Calculated properties

Co$_{10}$VTa$_5$ [No. 71] | DFT (r2SCAN) (remark: doubtful: it relaxed to a cell whose proportions differ from the given one's by over 8%) | magnetic moment: 0.57 μB/atom
FeCuCa$_2$O$_3$S, (100)-oriented slab, about 8 Å thick, with Co for the outermost Fe | optPBE-vdW | magnetic moment: 0.46 μB/atom